Calculated properties

DFT-PBE predicts that a V(Fe)^0 center in CsCl-type iron monoaluminide (32-atom simulation cell) has an average outward displacement of the defect's nearest neighbors of -0.030 Å and a largest host-atom relaxation distance of 0.077 Å.
DFT-PBE predicts that a Zn(Mg)^0 center in Mg4ZnSe5 (magnesium zinc selenide) in No. 87 (30-atom simulation cell) has an average outward displacement of the defect's nearest neighbors of -0.033 Å and a largest host-atom relaxation distance of 0.065 Å.
DFT-PBEsol gives a neutral Ti-on-Si antisite (site 2 of 2) in TiSi3O8 in Cmmm (24-atom cell) an average outward displacement of the defect's nearest neighbors of 0.109 Å and a largest host-atom relaxation distance of 0.161 Å.
DFT-PBEsol gives a neutral N vacancy in NaScNCl in R3m (52-atom cell) an average outward displacement of the defect's nearest neighbors of 0.132 Å and a largest host-atom relaxation distance of 0.133 Å.
DFT-PBEsol predicts that a V(Cu)^0 center in NaCuO (sodium copper oxide) in No. 139 (36-atom simulation cell) has an average outward displacement of the defect's nearest neighbors of 0.152 Å and a largest host-atom relaxation distance of 0.161 Å.
DFT-PBE predicts that a V(Sc)^0 center in Sc-Ta-Fe-Co compound ScTaFeCo in No. 99 (32-atom simulation cell) has an average outward displacement of the defect's nearest neighbors of -0.019 Å and a largest host-atom relaxation distance of 0.194 Å.
DFT-PBE predicts that a V(O)^0 center (4-fold site) in AlGaO3 (aluminum gallium oxide) in No. 2 (30-atom simulation cell) has an average outward displacement of the defect's nearest neighbors of -0.125 Å and a largest host-atom relaxation distance of 0.764 Å.
DFT-PBE gives a neutral As vacancy (site 2 of 3) in Ga5AlP3As3 in Pm (24-atom cell) an average outward displacement of the defect's nearest neighbors of -0.174 Å and a largest host-atom relaxation distance of 0.596 Å.